According to r2SCAN meta-GGA, a complex of a sulfur-for-oxygen substitution and an yttrium-for-hafnium substitution (S(O)–Y(Hf)) in monoclinic HfO₂ (No. 14) (charge state +3, 3-fold coordinated O site, C1 symmetry) (remark: the structure may be metastable in r2SCAN; may depend on the cell's size and k-points) has a minimum S-O bond distance at the defect site of 1.643 Å and a total magnetic moment (spin contribution) of 0 μ_B.